Computed values

r2SCAN+rVV10 gives the reaction N-H* + AlMe2(OiPr) → N-AlMe(OiPr)* + CH4 (first ligand exchange) on Si(100)-(2×1) with one Si–NH₂ and one Si–H on every dimer (same-side NH₂ ordering along the row) (in-plane supercell area of 1.18 nm²) a zero-point correction to the activation barrier (from the adsorbed state) of -0.13 eV, a zero-point correction to the transition-state energy (relative to the separated reactants) of -0.06 eV, a zero-point correction to the adsorption energy before reaction of 0.07 eV and a zero-point correction to the reaction energy (from the separated reactants to the separated products) of 0.00 eV.
r2SCAN+rVV10 gives the reaction O-SiCl3* + H2O → O-SiCl2(OH)* + HCl (co-reactant's ligand exchange; following O-H* + SiCl4 → O-SiCl3* + HCl; the grafted Si is bonded to one O of the surface) on amorphous SiO₂ with 4.1 OH/nm² (A = 1.45 nm² per surface cell) (remark: one patch of a glass that a learned potential made) a zero-point correction to the activation barrier (from the adsorbed state) of -0.06 eV, a zero-point correction to the transition-state energy (relative to the separated reactants) of 0.02 eV, a zero-point correction to the adsorption energy before reaction of 0.09 eV and a zero-point correction to the reaction energy (from the separated reactants to the separated products) of -0.04 eV.